Relaxed structures from a DFT study of these cases:
- an O vacancy with 2 N in place of 2 O beside it near the interface of amorphous HfO2 on monolayer WS2
- an O vacancy near the interface of amorphous HfO2 on monolayer WS2

They can include metastable forms and reference structures, such as a clean host or a free molecule. Learned potentials proposed many of the starting structures, and made any amorphous part.

A periodic cell (H8Hf46N2O93S32W16, charge -2), relaxed in r2SCAN+rVV10:
197
Lattice="12.6808 0 0 0 10.9819 0 0 0 19.6542" pbc="T T T"
S 1.643 1.445 1.449
S 7.867 1.45 1.476
S 11.084 1.408 1.543
S 9.492 4.149 1.51
S 0.005 4.154 1.527
S 1.582 6.933 1.527
S 7.869 6.917 1.504
S 11.089 6.885 1.458
S 3.158 9.699 1.549
S 9.482 9.672 1.5
S 12.669 9.726 1.514
S 4.718 1.451 1.582
S 3.124 4.182 1.62
S 6.283 4.182 1.554
S 4.72 6.963 1.579
S 6.293 9.699 1.551
W 9.491 6.007 3.043
W 11.06 8.706 3.024
W 3.108 0.545 3.134
W 6.347 0.542 3.115
W 9.408 0.513 3.057
W 0.109 0.628 3.087
W 1.541 3.16 3.141
W 4.729 3.272 3.15
W 7.894 3.253 3.077
W 11.068 3.256 3.087
W 6.312 6.02 3.111
W 12.668 6.01 3.065
W 3.155 6.054 3.139
W 7.885 8.748 3.067
W 1.561 8.763 3.076
W 4.729 8.777 3.129
S 11.019 1.405 4.628
S 9.484 4.182 4.634
S 7.921 6.928 4.637
S 11.062 6.896 4.599
S 9.504 9.634 4.57
S 12.64 9.702 4.568
S 4.736 1.431 4.695
S 7.921 1.462 4.685
S 3.12 4.194 4.705
S 6.341 4.191 4.673
S 12.641 4.192 4.657
S 1.535 6.949 4.66
S 4.755 6.949 4.699
S 3.123 9.667 4.673
S 6.337 9.677 4.684
S 1.599 1.42 4.813
H 11.47 8.194 6.563
H 8.934 9.993 6.694
H 8.813 3.463 7.141
O 12.15 8.001 7.216
O 11.686 10.706 7.175
Hf 10.507 1.211 7.41
O 11.854 2.563 7.383
H 6.13 5.425 7.42
O 8.948 10.677 7.376
O 6.643 6.251 7.534
O 3.415 6.628 7.587
O 5.217 3.943 7.835
O 8.722 2.882 7.918
O 4.268 9.797 7.876
O 1.883 9.92 7.857
N 2.624 2.639 8.141
N 1.181 4.939 8.067
O 5.128 1.129 8.201
Hf 3.294 4.677 8.163
Hf 3.043 0.663 8.337
Hf 12.432 6.236 8.334
O 10.872 5.015 8.37
Hf 0.013 9.687 8.506
Hf 6.475 2.677 8.628
Hf 0.67 3.012 8.604
Hf 3.12 8.251 8.562
O 7.458 8.884 8.586
Hf 5.961 10.251 8.78
O 1.081 7.789 9.039
O 0.748 0.91 9.224
O 7.431 0.69 9.265
Hf 7.039 6.927 9.286
O 10.347 0.7 9.373
Hf 9.054 9.983 9.414
O 8.995 6.406 9.492
O 5.115 7.86 9.548
O 10.658 8.791 9.494
Hf 9.487 4.389 9.636
O 7.341 4.464 9.623
O 3.557 5.154 10.18
O 3.086 0.275 10.299
O 11.126 3.182 10.445
O 12.189 6.393 10.401
O 5.86 2.523 10.527
O 0.95 3.472 10.622
O 0.362 9.754 10.553
O 2.922 8.21 10.713
O 5.703 10.51 10.718
O 8.393 8.499 10.92
O 8.519 2.666 10.97
Hf 10.122 7.292 10.976
Hf 1.102 0.599 11.192
Hf 10.246 1.568 11.24
O 6.321 6.174 11.179
Hf 4.414 6.836 11.242
Hf 0.772 7.903 11.165
O 8.829 10.914 11.307
Hf 7.029 1.025 11.38
O 10.216 5.267 11.42
Hf 6.712 4.128 11.608
Hf 2.719 3.93 11.689
Hf 12.175 4.594 11.675
Hf 3.948 10.152 11.815
O 1.426 5.489 12.021
O 11.578 8.145 12.145
O 11.991 0.849 12.199
O 2.032 2.078 12.4
O 4.795 4.157 12.409
O 5.058 8.517 12.431
O 2.033 10.268 12.505
Hf 8.218 9.277 12.786
O 4.532 0.552 13.011
O 6.832 2.387 13.024
O 8.108 4.666 13.048
O 9.235 7.361 13.041
O 1.462 7.889 13.04
O 3.681 6.475 13.175
O 7.068 10.84 13.157
O 9.746 1.704 13.253
O 12.315 3.556 13.399
O 9.926 9.815 13.513
O 12.148 6.135 13.743
O 2.648 4.086 13.763
Hf 11.104 0.382 14.127
Hf 1.691 6.1 14.065
Hf 11.007 7.927 14.099
Hf 1.305 2.524 14.268
Hf 8.482 3 14.281
O 5.959 5.937 14.259
Hf 4.956 7.73 14.31
Hf 5.843 0.875 14.441
Hf 7.999 6.268 14.418
O 7.112 8.294 14.38
Hf 1.554 9.456 14.387
Hf 4.565 4.483 14.504
O 12.201 9.606 14.524
O 1.708 0.501 14.779
O 3.486 9.052 14.874
O 4.694 2.474 15.134
Hf 11.511 4.763 15.247
O 9.945 6.151 15.179
O 12.39 1.711 15.378
O 0.877 4.558 15.43
O 1.24 7.555 15.421
O 7.466 1.777 15.536
O 10.145 3.236 15.456
O 7.771 4.509 15.527
O 3.357 5.846 15.536
O 5.643 10.296 15.67
O 10.124 0.517 15.81
O 9.893 8.685 15.882
O 2.199 2.575 16.189
O 5.188 7.795 16.357
O 11.921 6.498 16.517
O 7.798 6.917 16.486
O 5.231 4.471 16.611
Hf 7.001 8.867 16.611
O 1.588 9.639 16.719
Hf 1.231 0.676 16.806
Hf 3.84 9.481 16.878
Hf 11.16 2.053 17.071
Hf 4.181 2.443 17.126
O 8.014 10.505 17.126
O 11.743 4.046 17.22
Hf 10.101 7.099 17.151
O 3.299 0.508 17.343
Hf 7.157 5.046 17.35
Hf 0.758 7.718 17.317
O 12.001 0.092 17.431
Hf 1.151 3.971 17.386
Hf 10.188 10.163 17.376
Hf 7.687 1.527 17.515
Hf 3.742 5.968 17.503
O 3.016 7.886 17.836
O 5.751 1.565 17.927
O 1.565 5.912 17.914
O 11.529 8.464 17.957
O 0.466 2.179 18.057
O 7.805 3.409 18.123
O 3.194 3.983 18.081
O 9.68 1.224 18.198
O 5.594 9.396 18.16
O 9.093 5.652 18.257
O 8.871 8.51 18.265
O 5.627 6.043 18.516
H 5.787 10.207 18.651
H 9.461 4.917 18.765
H 5.758 6.684 19.229
H 8.753 8.377 19.213

A periodic cell (H8Hf46N2O93S32W16, charge +1, net moment 1 μB), relaxed in r2SCAN+rVV10:
197
Lattice="12.6808 0 0 0 10.9819 0 0 0 19.6542" pbc="T T T"
S 1.458 1.425 1.543
S 4.595 1.429 1.546
S 7.754 1.419 1.49
S 10.972 1.421 1.507
S 9.37 4.141 1.49
S 12.566 4.148 1.51
S 6.169 4.161 1.521
S 1.463 6.905 1.513
S 7.755 6.904 1.484
S 10.964 6.888 1.46
S 3.044 9.672 1.526
S 6.18 9.669 1.533
S 9.374 9.67 1.481
S 12.572 9.671 1.474
S 3.026 4.163 1.572
S 4.586 6.924 1.558
W 9.357 0.51 3.039
W 9.357 5.99 3.026
W 7.779 8.734 3.048
W 10.977 8.732 3.011
W 3.025 0.504 3.114
W 6.192 0.508 3.094
W 12.546 0.495 3.08
W 1.441 3.247 3.122
W 7.776 3.25 3.056
W 4.613 3.251 3.121
W 10.958 3.255 3.067
W 3.024 5.999 3.119
W 6.194 5.996 3.082
W 12.545 5.988 3.055
W 1.45 8.739 3.064
W 4.613 8.748 3.107
S 7.79 1.427 4.628
S 10.92 1.412 4.611
S 9.363 4.176 4.614
S 12.52 4.181 4.648
S 1.423 6.918 4.649
S 7.798 6.913 4.615
S 10.931 6.9 4.569
S 9.391 9.631 4.559
S 12.54 9.634 4.598
S 1.425 1.405 4.68
S 4.615 1.416 4.68
S 3.029 4.172 4.699
S 6.221 4.172 4.652
S 4.628 6.913 4.668
S 3.017 9.642 4.662
S 6.222 9.651 4.655
H 11.284 8.024 6.644
H 8.88 9.983 6.707
H 8.858 3.443 7.152
O 12.077 7.891 7.176
O 11.752 10.713 7.167
O 11.857 2.544 7.304
H 6.141 5.415 7.436
O 9.002 10.68 7.36
Hf 10.518 1.183 7.478
O 6.626 6.257 7.54
O 3.49 6.658 7.603
O 5.173 3.9 7.833
O 8.768 2.826 7.899
N 1.256 4.929 7.914
O 4.24 9.822 7.851
O 1.845 9.912 7.891
N 2.556 2.61 8.045
O 5.114 1.106 8.241
Hf 3.344 4.778 8.201
Hf 12.484 6.195 8.338
Hf 3.031 0.59 8.366
O 11.016 4.891 8.437
O 7.482 8.901 8.543
Hf 12.617 9.547 8.464
Hf 6.477 2.643 8.638
Hf 0.576 3.08 8.583
Hf 3.131 8.28 8.591
Hf 5.94 10.209 8.834
O 1.102 7.745 9
O 7.443 0.662 9.253
O 0.971 1.109 9.27
Hf 7.096 6.945 9.276
O 10.418 0.665 9.396
O 9.054 6.377 9.441
O 10.678 8.786 9.442
Hf 9.051 9.981 9.42
O 7.372 4.437 9.599
O 5.167 7.979 9.551
Hf 9.514 4.349 9.674
O 3.578 5.208 10.175
O 3.149 0.217 10.308
O 12.213 6.416 10.4
O 5.891 2.519 10.531
O 11.198 3.146 10.456
O 1.001 3.66 10.543
O 0.394 9.775 10.46
O 2.933 8.204 10.704
O 5.752 10.524 10.77
O 8.583 2.668 10.949
O 8.415 8.487 10.885
Hf 10.151 7.28 10.966
O 6.354 6.191 11.125
Hf 1.148 0.584 11.221
Hf 0.788 7.928 11.178
Hf 10.299 1.553 11.272
Hf 4.463 6.894 11.259
O 8.861 10.909 11.303
Hf 7.076 1.038 11.396
O 10.238 5.257 11.409
Hf 6.73 4.143 11.603
Hf 2.739 3.994 11.705
Hf 12.21 4.621 11.692
Hf 4.005 10.177 11.875
O 1.446 5.542 12.048
O 11.589 8.185 12.118
O 12.037 0.824 12.213
O 2.017 2.136 12.341
O 4.819 4.187 12.392
O 5.104 8.526 12.446
O 2.061 10.267 12.504
Hf 8.238 9.28 12.777
O 4.547 0.606 13.036
O 6.87 2.409 13.012
O 8.131 4.685 13.033
O 9.259 7.369 13.017
O 1.459 7.919 13.047
O 3.696 6.503 13.148
O 7.102 10.855 13.164
O 9.781 1.713 13.256
O 12.346 3.564 13.397
O 9.936 9.827 13.52
O 12.159 6.151 13.723
O 2.683 4.101 13.772
Hf 1.719 6.128 14.073
Hf 11.025 7.947 14.093
Hf 11.129 0.387 14.151
O 5.986 5.944 14.239
Hf 1.329 2.544 14.264
Hf 8.519 3.028 14.278
Hf 4.971 7.725 14.333
Hf 8.024 6.286 14.413
O 7.137 8.309 14.375
Hf 1.576 9.474 14.405
Hf 5.887 0.899 14.453
Hf 4.6 4.489 14.506
O 12.219 9.617 14.533
O 1.731 0.527 14.765
O 3.52 9.081 14.862
O 4.739 2.497 15.147
Hf 11.538 4.79 15.245
O 9.97 6.179 15.171
O 12.421 1.733 15.39
O 0.905 4.585 15.421
O 1.277 7.578 15.425
O 7.503 1.805 15.531
O 10.176 3.261 15.457
O 7.798 4.529 15.524
O 3.415 5.896 15.516
O 5.676 10.322 15.676
O 10.148 0.545 15.827
O 9.919 8.713 15.887
O 2.232 2.599 16.184
O 5.22 7.818 16.368
O 11.949 6.529 16.503
O 7.821 6.94 16.482
O 5.256 4.501 16.624
Hf 7.04 8.9 16.594
O 1.615 9.666 16.711
Hf 1.257 0.704 16.804
Hf 3.871 9.509 16.874
Hf 11.191 2.081 17.078
Hf 4.213 2.46 17.133
Hf 10.127 7.119 17.143
O 8.047 10.534 17.149
O 11.776 4.073 17.225
Hf 7.178 5.075 17.342
Hf 0.783 7.74 17.315
O 3.322 0.532 17.358
Hf 1.186 3.995 17.375
Hf 10.216 10.183 17.381
O 12.029 0.12 17.452
Hf 7.723 1.562 17.506
Hf 3.776 5.999 17.494
O 3.05 7.917 17.845
O 5.787 1.577 17.941
O 1.599 5.937 17.914
O 11.557 8.477 17.977
O 0.509 2.208 18.073
O 7.814 3.443 18.147
O 3.228 4.007 18.089
O 9.707 1.267 18.22
O 5.631 9.44 18.159
O 9.124 5.673 18.26
O 8.895 8.522 18.262
O 5.658 6.108 18.528
H 5.823 10.306 18.551
H 9.501 4.885 18.67
H 5.825 6.916 19.03
H 8.763 8.349 19.201

A periodic cell (H8Hf46N2O93S32W16, charge +1, net moment 1 μB), relaxed in r2SCAN+rVV10:
197
Lattice="12.6808 0 0 0 10.9819 0 0 0 19.6542" pbc="T T T"
S 10.953 6.921 1.444
S 1.453 1.46 1.526
S 4.586 1.466 1.533
S 7.744 1.456 1.475
S 10.964 1.458 1.488
S 6.161 4.194 1.509
S 9.36 4.176 1.479
S 12.557 4.181 1.493
S 1.453 6.94 1.492
S 7.747 6.938 1.47
S 4.581 6.96 1.54
S 3.038 9.709 1.509
S 6.171 9.706 1.517
S 9.365 9.706 1.46
S 12.565 9.706 1.453
S 3.018 4.197 1.554
W 9.349 0.544 3.018
W 7.768 3.284 3.045
W 9.348 6.025 3.013
W 12.537 6.023 3.037
W 1.443 8.773 3.044
W 7.772 8.77 3.031
W 10.969 8.768 2.99
W 3.017 0.54 3.1
W 6.183 0.544 3.079
W 12.539 0.53 3.06
W 1.434 3.282 3.105
W 4.602 3.287 3.108
W 10.95 3.29 3.052
W 3.015 6.034 3.097
W 6.185 6.031 3.068
W 4.605 8.783 3.09
S 9.386 9.667 4.539
S 10.911 1.445 4.588
S 7.785 1.46 4.614
S 6.21 4.207 4.639
S 9.356 4.21 4.602
S 12.513 4.216 4.633
S 10.925 6.939 4.551
S 1.416 6.951 4.628
S 7.789 6.95 4.6
S 3.008 9.675 4.644
S 6.214 9.686 4.64
S 12.534 9.667 4.575
S 1.415 1.441 4.664
S 4.606 1.451 4.667
S 3.017 4.213 4.681
S 4.616 6.947 4.652
H 11.383 7.972 6.577
H 8.852 9.918 6.713
H 8.797 3.474 7.143
O 11.643 10.702 7.095
O 12.136 7.886 7.172
O 11.722 2.543 7.294
Hf 10.403 1.157 7.432
H 6.157 5.44 7.435
O 8.898 10.634 7.356
O 6.69 6.256 7.533
O 3.337 6.669 7.566
O 1.826 9.972 7.841
O 8.707 2.852 7.886
O 5.213 3.986 7.88
O 4.233 9.864 7.872
N 2.817 2.711 7.981
O 5.132 1.162 8.203
Hf 3.316 4.75 8.234
N 1.189 4.84 8.163
Hf 3 0.682 8.342
Hf 12.534 6.25 8.44
Hf 12.61 9.617 8.397
Hf 6.473 2.687 8.635
O 11.135 4.843 8.56
Hf 3.12 8.305 8.555
O 7.457 8.88 8.605
Hf 0.188 3.159 8.771
Hf 5.954 10.263 8.786
O 1.085 7.845 9.049
O 0.916 1.224 9.126
O 7.449 0.678 9.266
Hf 7.09 6.907 9.302
O 10.384 0.658 9.36
O 10.688 8.766 9.438
Hf 9.054 9.94 9.429
O 9.095 6.372 9.458
O 5.128 7.871 9.498
O 7.383 4.487 9.64
Hf 9.514 4.354 9.721
O 3.58 5.186 10.229
O 3.084 0.335 10.3
O 11.245 3.103 10.389
O 0.331 9.95 10.381
O 5.905 2.535 10.535
O 12.271 6.481 10.496
O 0.989 3.438 10.723
O 2.939 8.293 10.685
O 5.677 10.546 10.713
O 8.617 2.692 10.94
O 8.449 8.47 10.91
Hf 10.192 7.27 10.994
Hf 1.128 0.76 11.138
O 6.325 6.195 11.174
Hf 4.427 6.903 11.231
Hf 0.774 8.158 11.184
Hf 10.285 1.528 11.261
O 8.865 10.904 11.299
Hf 7.053 1.017 11.373
O 10.283 5.23 11.425
Hf 6.726 4.145 11.632
Hf 2.798 3.921 11.752
Hf 12.269 4.634 11.784
Hf 3.925 10.189 11.826
O 1.493 5.432 12.092
O 11.585 8.277 12.139
O 12.034 0.867 12.202
O 2.115 2.063 12.446
O 5.055 8.556 12.418
O 1.933 10.249 12.412
O 4.847 4.129 12.452
Hf 8.261 9.272 12.789
O 4.507 0.554 13.048
O 6.888 2.375 13.001
O 8.144 4.669 13.039
O 9.295 7.355 13.03
O 1.48 7.884 13.022
O 7.067 10.819 13.118
O 9.775 1.699 13.244
O 3.719 6.485 13.161
O 12.344 3.522 13.441
O 9.938 9.834 13.552
O 12.151 6.112 13.675
O 2.72 4.069 13.818
Hf 11.143 0.397 14.148
Hf 1.758 6.106 14.074
Hf 11.047 7.943 14.112
Hf 1.363 2.514 14.301
Hf 8.521 3.003 14.285
O 5.996 5.947 14.26
Hf 4.991 7.74 14.298
Hf 5.875 0.874 14.431
Hf 8.036 6.271 14.416
O 7.155 8.297 14.36
Hf 1.577 9.465 14.376
Hf 4.624 4.479 14.546
O 12.23 9.624 14.537
O 1.761 0.495 14.784
O 3.512 9.06 14.849
O 4.753 2.47 15.169
Hf 11.547 4.761 15.24
O 9.976 6.144 15.177
O 12.442 1.694 15.411
O 0.915 4.571 15.43
O 1.261 7.57 15.398
O 7.504 1.772 15.523
O 10.184 3.23 15.457
O 7.794 4.508 15.524
O 3.408 5.867 15.542
O 5.684 10.302 15.658
O 10.165 0.528 15.831
O 9.943 8.686 15.883
O 2.241 2.569 16.212
O 5.224 7.814 16.343
O 11.958 6.516 16.475
O 7.832 6.926 16.478
O 5.264 4.478 16.647
Hf 7.037 8.881 16.59
O 1.619 9.637 16.715
Hf 1.261 0.67 16.82
Hf 3.869 9.479 16.862
Hf 11.198 2.057 17.089
Hf 10.139 7.091 17.141
O 8.056 10.509 17.137
Hf 4.221 2.425 17.151
O 11.778 4.056 17.224
Hf 7.187 5.059 17.345
Hf 0.791 7.719 17.303
O 3.33 0.502 17.37
Hf 1.188 3.976 17.385
Hf 10.224 10.16 17.38
O 12.033 0.093 17.474
Hf 7.728 1.536 17.501
Hf 3.777 5.971 17.51
O 3.057 7.89 17.84
O 1.596 5.916 17.922
O 5.798 1.544 17.955
O 11.573 8.444 17.975
O 0.506 2.188 18.083
O 7.822 3.42 18.137
O 3.232 3.981 18.102
O 5.633 9.423 18.149
O 9.708 1.24 18.221
O 9.129 5.654 18.262
O 8.914 8.502 18.26
O 5.671 6.107 18.521
H 5.818 10.29 18.54
H 9.505 4.866 18.673
H 5.836 6.912 19.028
H 8.785 8.326 19.197

A periodic cell (H8Hf46N2O93S32W16, charge +2), relaxed in r2SCAN+rVV10:
197
Lattice="12.6808 0 0 0 10.9819 0 0 0 19.6542" pbc="T T T"
S 10.945 6.913 1.44
S 12.559 9.7 1.448
S 7.738 1.449 1.479
S 1.448 1.451 1.524
S 4.582 1.457 1.535
S 10.959 1.451 1.487
S 6.156 4.184 1.516
S 9.352 4.167 1.48
S 12.55 4.172 1.489
S 1.448 6.93 1.484
S 7.741 6.93 1.471
S 4.577 6.952 1.538
S 3.035 9.702 1.504
S 6.168 9.701 1.519
S 9.357 9.699 1.458
S 3.014 4.186 1.551
W 9.344 0.536 3.018
W 9.342 6.016 3.013
W 12.532 6.015 3.03
W 1.439 8.764 3.036
W 7.767 8.764 3.032
W 10.963 8.761 2.984
W 3.012 0.531 3.098
W 6.178 0.536 3.084
W 12.534 0.522 3.058
W 1.428 3.274 3.101
W 4.594 3.277 3.111
W 7.764 3.275 3.051
W 10.944 3.283 3.051
W 3.009 6.025 3.091
W 6.179 6.024 3.068
W 4.6 8.776 3.087
S 10.922 6.933 4.545
S 9.383 9.659 4.539
S 7.782 1.448 4.618
S 10.908 1.439 4.585
S 6.2 4.198 4.643
S 9.353 4.203 4.605
S 12.509 4.21 4.628
S 1.41 6.943 4.62
S 4.606 6.941 4.646
S 7.785 6.944 4.6
S 3.001 9.666 4.64
S 6.207 9.677 4.641
S 12.531 9.657 4.567
S 1.412 1.434 4.663
S 4.597 1.44 4.67
S 3.007 4.206 4.679
H 11.447 7.895 6.511
H 8.808 9.883 6.736
H 6.159 5.476 7.021
H 8.765 3.409 7.133
O 11.663 10.73 7.055
O 12.159 7.858 7.163
O 11.662 2.566 7.312
Hf 10.379 1.14 7.412
O 8.907 10.593 7.38
O 6.5 6.212 7.53
O 3.312 6.751 7.567
O 1.836 10.028 7.838
O 8.7 2.789 7.88
O 4.23 9.879 7.875
O 4.826 3.519 8
N 3.445 2.844 8.104
O 5.275 1.008 8.161
Hf 3.148 0.746 8.315
N 1.149 4.83 8.25
Hf 3.184 4.903 8.323
Hf 12.617 9.625 8.333
Hf 12.503 6.291 8.507
O 11.085 4.906 8.572
Hf 3.071 8.388 8.564
O 7.515 8.803 8.608
Hf 6.556 2.491 8.697
Hf 0.07 3.189 8.815
Hf 5.965 10.112 8.843
O 1.147 1.448 8.999
O 1.055 7.9 9.087
O 7.466 0.627 9.308
O 10.399 0.644 9.349
Hf 7.041 6.834 9.27
O 10.716 8.727 9.432
Hf 9.087 9.906 9.447
O 9.025 6.36 9.504
O 5.169 7.978 9.498
O 7.311 4.435 9.563
Hf 9.48 4.359 9.733
O 3.123 0.359 10.273
O 3.543 5.278 10.27
O 0.318 10.115 10.28
O 11.213 3.117 10.368
O 12.279 6.514 10.545
O 5.909 2.462 10.555
O 2.946 8.357 10.671
O 0.96 3.357 10.777
O 5.687 10.527 10.753
O 8.6 2.695 10.915
O 8.481 8.486 10.945
Hf 10.2 7.265 11.024
Hf 1.16 0.896 11.06
O 6.288 6.173 11.129
Hf 4.419 6.978 11.248
Hf 0.749 8.339 11.2
Hf 10.284 1.52 11.258
O 8.888 10.902 11.319
Hf 7.062 0.973 11.433
O 10.274 5.227 11.425
Hf 6.709 4.118 11.621
Hf 2.821 3.916 11.775
Hf 12.268 4.651 11.827
Hf 3.909 10.224 11.838
O 1.491 5.385 12.115
O 11.577 8.343 12.141
O 12.059 0.915 12.165
O 1.867 10.252 12.342
O 4.851 4.097 12.448
O 5.035 8.584 12.442
O 2.176 2.052 12.461
Hf 8.289 9.267 12.826
O 6.894 2.366 13.01
O 8.121 4.667 13.019
O 1.479 7.893 12.993
O 4.522 0.564 13.064
O 3.718 6.49 13.132
O 9.321 7.354 13.051
O 9.778 1.708 13.231
O 7.086 10.806 13.168
O 12.338 3.513 13.46
O 12.136 6.108 13.642
O 9.96 9.846 13.575
O 2.742 4.068 13.834
Hf 11.164 0.421 14.14
Hf 1.77 6.116 14.064
Hf 11.066 7.952 14.141
O 5.994 5.945 14.238
Hf 1.378 2.513 14.307
Hf 8.52 3.006 14.291
Hf 4.987 7.733 14.318
Hf 8.035 6.266 14.416
O 7.152 8.285 14.366
Hf 1.582 9.476 14.362
Hf 5.879 0.868 14.469
O 12.242 9.642 14.545
Hf 4.641 4.471 14.561
O 1.774 0.5 14.774
O 3.512 9.071 14.845
O 4.758 2.464 15.188
Hf 11.548 4.76 15.232
O 9.965 6.121 15.183
O 12.456 1.698 15.417
O 0.924 4.59 15.421
O 1.266 7.586 15.373
O 7.511 1.773 15.532
O 10.187 3.225 15.454
O 7.777 4.504 15.516
O 3.434 5.9 15.519
O 5.676 10.295 15.681
O 10.186 0.531 15.821
O 9.942 8.677 15.877
O 2.241 2.576 16.213
O 11.955 6.559 16.414
O 5.22 7.809 16.353
O 7.83 6.918 16.478
O 5.261 4.487 16.644
Hf 7.041 8.874 16.614
O 1.62 9.645 16.702
Hf 1.258 0.677 16.822
Hf 3.869 9.492 16.866
Hf 11.2 2.065 17.091
Hf 10.136 7.085 17.139
O 8.062 10.512 17.116
Hf 4.217 2.431 17.167
O 11.777 4.078 17.214
Hf 0.788 7.736 17.285
O 3.325 0.51 17.378
Hf 1.188 3.99 17.38
Hf 7.188 5.058 17.35
Hf 10.227 10.164 17.372
O 12.037 0.097 17.477
Hf 7.728 1.534 17.513
Hf 3.78 5.992 17.502
O 3.053 7.903 17.837
O 1.588 5.935 17.897
O 5.797 1.551 17.963
O 11.567 8.439 17.972
O 0.498 2.202 18.076
O 7.834 3.42 18.132
O 3.227 4.003 18.095
O 9.712 1.234 18.216
O 8.899 8.504 18.245
O 5.633 9.413 18.162
O 9.126 5.658 18.269
O 5.67 6.103 18.522
H 5.818 10.272 18.57
H 9.5 4.872 18.687
H 5.838 6.896 19.046
H 8.771 8.327 19.183

A periodic cell (H8Hf46N2O93S32W16, charge +2), relaxed in r2SCAN+rVV10:
197
Lattice="12.6808 0 0 0 10.9819 0 0 0 19.6542" pbc="T T T"
S 7.759 1.364 1.489
S 10.984 1.364 1.517
S 6.174 4.109 1.519
S 9.382 4.092 1.492
S 12.573 4.095 1.522
S 10.974 6.84 1.474
S 1.465 6.854 1.528
S 7.765 6.855 1.488
S 3.046 9.617 1.542
S 6.184 9.612 1.541
S 9.382 9.611 1.493
S 12.58 9.616 1.494
S 1.462 1.369 1.558
S 4.596 1.373 1.551
S 3.027 4.109 1.578
S 4.588 6.873 1.565
W 9.36 0.454 3.041
W 9.364 5.938 3.033
W 10.983 8.68 3.029
W 12.555 0.438 3.099
W 3.031 0.45 3.127
W 6.197 0.456 3.096
W 1.447 3.193 3.135
W 4.619 3.199 3.122
W 7.784 3.199 3.052
W 10.964 3.202 3.075
W 3.029 5.944 3.126
W 6.202 5.943 3.082
W 12.55 5.933 3.07
W 1.456 8.683 3.085
W 4.618 8.695 3.118
W 7.786 8.682 3.059
S 7.796 1.381 4.627
S 10.919 1.355 4.613
S 6.23 4.118 4.647
S 9.366 4.122 4.617
S 10.935 6.85 4.584
S 7.804 6.859 4.617
S 9.394 9.582 4.575
S 12.546 9.575 4.622
S 1.437 1.354 4.697
S 4.624 1.367 4.684
S 3.039 4.12 4.705
S 12.524 4.123 4.661
S 1.43 6.855 4.662
S 4.637 6.854 4.671
S 3.026 9.588 4.678
S 6.227 9.603 4.666
H 11.332 7.653 6.714
H 8.728 9.957 6.718
H 8.859 3.491 7.125
O 11.592 10.554 7.226
O 11.759 2.416 7.298
H 6.303 5.518 7.32
O 12.099 7.651 7.304
Hf 10.402 1.083 7.414
O 8.762 10.684 7.355
O 6.787 6.344 7.49
O 3.289 6.703 7.512
O 5.284 4.046 7.766
O 8.771 2.917 7.907
N 1.398 4.47 7.898
O 1.778 9.986 7.949
O 4.168 9.941 7.96
N 2.217 3.204 8.066
O 4.939 1.336 8.21
Hf 3.528 4.844 8.194
Hf 2.853 0.713 8.385
Hf 0.128 6.013 8.381
Hf 12.568 9.414 8.47
O 11.3 4.757 8.554
Hf 3.184 8.286 8.629
O 7.352 8.961 8.605
Hf 5.965 10.487 8.598
Hf 6.508 2.777 8.681
Hf 0.174 3.008 8.82
O 1.207 7.68 9.033
O 7.352 0.877 9.23
O 0.889 1.141 9.311
Hf 7.11 6.972 9.289
O 10.28 0.687 9.362
O 9.138 6.358 9.375
Hf 8.99 9.972 9.434
O 5.07 7.624 9.472
O 10.639 8.835 9.457
O 7.37 4.526 9.607
Hf 9.546 4.355 9.667
O 3.58 5.225 10.18
O 3.08 0.282 10.273
O 11.217 3.08 10.448
O 12.26 6.43 10.366
O 0.419 9.725 10.445
O 5.838 2.63 10.549
O 5.684 10.465 10.537
O 0.942 3.766 10.629
O 3.005 8.266 10.759
O 8.589 2.79 10.937
Hf 10.175 7.289 10.939
O 8.422 8.459 10.861
O 6.452 6.254 11.209
Hf 0.843 7.896 11.212
Hf 1.098 0.551 11.26
Hf 10.182 1.547 11.267
Hf 4.519 6.819 11.315
O 8.691 10.942 11.254
Hf 6.825 1.022 11.426
O 10.26 5.259 11.393
Hf 6.774 4.198 11.633
Hf 2.719 4.004 11.687
Hf 12.214 4.696 11.791
Hf 4.004 10.158 11.766
O 1.492 5.632 12.058
O 11.618 8.164 12.095
O 11.974 0.805 12.169
O 1.993 2.141 12.325
O 4.831 4.365 12.37
O 5.166 8.574 12.402
O 2.122 10.31 12.522
O 4.83 0.687 12.708
Hf 8.238 9.295 12.762
O 6.87 2.461 13.004
O 9.279 7.386 13.002
O 8.169 4.717 13.058
O 1.456 7.961 13.084
O 9.756 1.726 13.25
O 7.148 10.879 13.204
O 3.715 6.599 13.261
O 12.347 3.552 13.419
O 9.955 9.847 13.456
O 2.694 4.123 13.742
O 12.16 6.134 13.693
Hf 11.129 0.414 14.14
Hf 1.75 6.159 14.109
Hf 11.034 7.971 14.072
Hf 1.347 2.567 14.275
Hf 8.521 3.05 14.284
O 5.995 6.016 14.285
Hf 5.039 7.844 14.327
Hf 5.889 0.934 14.445
Hf 8.044 6.315 14.424
O 7.186 8.349 14.385
Hf 1.585 9.502 14.434
Hf 4.603 4.559 14.523
O 12.225 9.652 14.502
O 1.765 0.555 14.768
O 3.528 9.117 14.869
O 4.704 2.509 15.096
O 9.991 6.204 15.168
Hf 11.541 4.799 15.264
O 12.435 1.736 15.387
O 0.907 4.593 15.42
O 1.269 7.598 15.446
O 7.475 1.817 15.511
O 10.181 3.269 15.459
O 7.807 4.552 15.529
O 3.355 5.822 15.588
O 5.67 10.326 15.615
O 10.147 0.565 15.813
O 9.957 8.732 15.864
O 2.241 2.622 16.192
O 5.226 7.85 16.371
O 11.961 6.526 16.525
O 7.841 6.965 16.489
O 5.27 4.491 16.622
Hf 7.049 8.919 16.611
O 1.615 9.683 16.717
Hf 1.269 0.725 16.813
Hf 3.868 9.518 16.889
Hf 11.199 2.088 17.079
Hf 4.22 2.484 17.117
Hf 10.138 7.141 17.14
O 8.054 10.559 17.111
O 11.783 4.077 17.229
Hf 7.195 5.09 17.349
Hf 0.784 7.748 17.341
O 12.034 0.133 17.444
O 3.331 0.549 17.352
Hf 1.192 4.011 17.385
Hf 10.223 10.202 17.368
Hf 7.729 1.579 17.497
Hf 3.77 5.995 17.534
O 5.793 1.58 17.916
O 3.048 7.924 17.853
O 1.596 5.944 17.952
O 11.559 8.491 17.981
O 0.517 2.219 18.077
O 7.827 3.453 18.142
O 3.236 4.007 18.11
O 5.633 9.513 18.143
O 9.712 1.271 18.212
O 8.892 8.555 18.243
O 9.142 5.686 18.252
O 5.673 6.106 18.525
H 5.805 10.397 18.506
H 9.528 4.91 18.677
H 5.844 6.869 19.091
H 8.777 8.418 19.19
